DFT results

| formula | space group | case | theory | result |
|---|---|---|---|---|
| YCI | C2/m | 2D slab, 1 layer | PBE+D3(BJ) | ⟨dNN⟩ 2.246 Å; thickness between the outermost atoms 6.957 Å; lattice parameter a 3.857 Å; length of lattice vector b 7.199 Å |
| In2PN | P-4m2 | - | AM05 | V/N 21 Å³ per atom |